First-principles data

[HSE06 hybrid DFT] zinc-blende ZnS, migration of the chlorine interstitial, q = +1: migration barrier (in all three dimensions) = 0.89 eV
[r2SCAN meta-GGA] 4H-silicon carbide, migration of the chlorine interstitial, q = -1: migration barrier (within the (0 0 1) plane) = 1.24 eV, upper bound on the migration barrier (in all three dimensions) = 1.82 eV